Computed values

PBEsol ΔSCF on r²SCAN+rVV10 geometries predicts that a C atom (in CH3; bonded to 3 H, and to Si of the surface) of reacted GaMe (split into GaHO (with OH from the slab, with no bond to the surface) and CH3 (on Si)) on (101)-oriented α-cristobalite SiO2 with a single-silanol surface concentration of 4.9 × 10¹⁴ cm⁻² (adsorbate coverage of 0.61 per nm²) (remark: its lab check passed, but had no case like this; other products may be lower) has a core-level C 1s binding energy (from the vacuum level of the adsorbate-free surface, calibrated to one measured line) of 289.76 eV.

r²SCAN ΔSCF on r²SCAN+rVV10 geometries predicts that a C atom (bonded to H, N and 2 C; one of 2 alike) of intact adsorbed SiH3(NiPr2) on pristine p(2×2)-reconstructed Si(100) with buckled dimers (adsorbate coverage of 0.85 per nm²) (remark: its lab check passed, but had no case like this; at best metastable, as a reacted form is lower) has a core-level C 1s binding energy (from the vacuum level of the adsorbate-free surface, calibrated to one measured line) of 291.16 eV.

r²SCAN ΔSCF on r²SCAN+rVV10 geometries gives a C atom (bonded to H and 2 C; one of 2 alike) of gaseous cyclohexene (isolated gas-phase molecule) a core-level C 1s binding energy (from the vacuum level, calibrated to one measured line) of 289.99 eV, a core-level C 1s binding-energy shift (relative to C bonded to 4 H in gaseous CH4) of -0.85 eV, an initial-state part of the C 1s shift (relative to C bonded to 4 H in gaseous CH4) of 0.33 eV and a final-state (screening) part of the C 1s shift (relative to C bonded to 4 H in gaseous CH4) of -1.18 eV.

r²SCAN ΔSCF on r²SCAN+rVV10 geometries gives a C atom (bonded to H, 2 C and Ru, and to Ru of the surface; one of 2 alike) of intact adsorbed (benzene)(1,3-cyclohexadiene)ruthenium on bare RuAl(110) (coverage 1.00 per nm²) (remark: its lab check passed, but had no case like this; partly dissociated, with a bond stretched by over 18%; at best metastable, as a reacted form is lower) a core-level C 1s binding energy (from the Fermi level, calibrated to one measured line) of 285.02 eV.

HSE06 ΔSCF on r²SCAN+rVV10 geometries predicts that a C atom (bonded to 3 H and C; C-C 1.52 Å; one of 6 alike) of gaseous (tert-butylimido)tris(diethylamido)tantalum (Ta(NtBu)(NEt2)3) (isolated molecule) (remark: its lab check passed, but lacked some of these elements) has a core-level C 1s binding energy (from the vacuum level, calibrated to one measured line) of 290.02 eV and a core-level C 1s binding-energy shift (relative to C bonded to 4 H in gaseous CH4) of -0.82 eV.

HSE06 ΔSCF on r²SCAN+rVV10 geometries gives a C atom (in C3H9Si; bonded to 3 H and Si; C-Si 1.87 Å) of reacted SiMe3Cl (split into C3H9Si (on O) and Cl (on Hf)) on fluorinated monoclinic HfO2(001) surface with 7.6 bridging F atoms per nm² (adsorbate coverage of 0.95 per nm²) (remark: its lab check passed, but had no case like this; one of several forms of this termination; the surface is metastable, as it has a lower form; other products may be lower) a core-level C 1s binding energy (from the vacuum level of the adsorbate-free surface, calibrated to one measured line) of 289.71 eV.

HSE06 ΔSCF on r²SCAN+rVV10 geometries predicts that a C atom (bonded to 2 H, C and Si) of gaseous (3-aminopropyl)triethoxysilane (APTES) (isolated molecule) has a core-level C 1s binding energy (from the vacuum level, calibrated to one measured line) of 289.51 eV and a core-level C 1s binding-energy shift (relative to C bonded to 4 H in gaseous CH4) of -1.33 eV.

PBEsol ΔSCF on r²SCAN+rVV10 geometries gives a C atom (in a molecule with no bond to the surface; bonded to 3 H and C) of intact adsorbed EtOH on hydroxyl-terminated α-Al2O3(0001) at a bridging OH coverage of 15.3 nm⁻² (adsorbate coverage of 0.73 per nm²) a core-level C 1s binding energy (from the vacuum level of the adsorbate-free surface, calibrated to one measured line) of 289.74 eV.

r²SCAN ΔSCF on r²SCAN+rVV10 geometries gives a C atom (in C5H13O2Si; bonded to 2 H, C and Si) of reacted Si(nPr)(OMe)3 (split into C5H13O2Si (on Mo) and CH3O (on Mo)) on bare Mo(110) (coverage 0.65 per nm²) (remark: its lab check passed, but had no case like this; other products may be lower) a core-level C 1s binding energy (from the Fermi level, calibrated to one measured line) of 284.08 eV.

r²SCAN ΔSCF on r²SCAN+rVV10 geometries predicts that a surface C atom (bonded to H and 3 C; level with the surface's top heavy atom; one of 16 alike) of diamond(100)-(2×1), with one H on each dimer atom has a core-level C 1s binding energy (from the vacuum level, calibrated to one measured line) of 288.42 eV, a core-level C 1s binding-energy shift (relative to the substrate's own line) of 0.12 eV, an initial-state part of the C 1s shift (relative to the substrate's own line) of -0.07 eV and a final-state (screening) part of the C 1s shift (relative to the substrate's own line) of 0.19 eV.

r²SCAN ΔSCF on r²SCAN+rVV10 geometries predicts that a C atom (bonded to 3 H and O) of intact adsorbed MeOH on bare Ru(0001) slab (adsorbate coverage of 0.99 per nm²) has a core-level C 1s binding energy (from the Fermi level, calibrated to one measured line) of 286.24 eV.

PBEsol ΔSCF on r²SCAN+rVV10 geometries gives a C atom (in C2H5Ga; bonded to 2 H, C and Ga) of reacted GaEt3 (split into C2H5Ga (on Ir and O), C2H5 (on O) and C2H5 (on Ir)) on Ir(111), with a quarter layer of O in fcc hollows (2×2) (coverage 0.98 per nm²) (remark: its lab check passed, but had no case like this; other products may be lower) a core-level C 1s binding energy (from the Fermi level, calibrated to one measured line) of 283.63 eV.

HSE06 ΔSCF on r²SCAN+rVV10 geometries predicts that a C atom (bonded to H and 2 C; C-C 1.34 to 1.50 Å; one of 2 alike) of gaseous 1,3-cyclohexadiene (chd) (isolated gas-phase molecule) has a core-level C 1s binding energy (from the vacuum level, calibrated to one measured line) of 289.99 eV and a core-level C 1s binding-energy shift (relative to C bonded to 4 H in gaseous CH4) of -0.85 eV.

PBEsol ΔSCF on r²SCAN+rVV10 geometries gives a C atom (bonded to H, O and 2 C) of intact adsorbed AlMe2(OiPr) on bare (100) face of TiN (adsorbate coverage of 0.86 per nm²) (remark: its lab check passed, but had no case like this; the hole is probably overscreened in this small cell) a core-level C 1s binding energy (from the Fermi level, calibrated to one measured line) of 287.69 eV.

r²SCAN ΔSCF on r²SCAN+rVV10 geometries gives a C atom (in C3H9Pt; bonded to 3 H and Pt) of reacted Pt(MeCp)Me3 (split into C3H9Pt (on Si and Ti) and C6H7 (on Ti)) on bare C54-TiSi2(001) (coverage 0.64 per nm²) (remark: its lab check passed, but had no case like this; the thin slab distorts; the surface is metastable, as it has a lower form; other products may be lower) a core-level C 1s binding energy (from the Fermi level, calibrated to one measured line) of 283.73 eV.

r²SCAN ΔSCF on r²SCAN+rVV10 geometries gives a C atom (in C2H4O; bonded to 3 H and C) of reacted MeCHO (turned into C2H6NO (with NH2 from the slab, on Si)) on amorphous Si2N2O with 1.7 NH2, 3.4 OH and 3.4 NH per nm² (adsorbate coverage of 0.85 per nm²) (remark: its lab check passed, but had no case like this; one small patch, and a learned potential made the glass; the surface is metastable, as it has a lower form; other products may be lower) a core-level C 1s binding energy (from the vacuum level of the adsorbate-free surface, calibrated to one measured line) of 290.15 eV.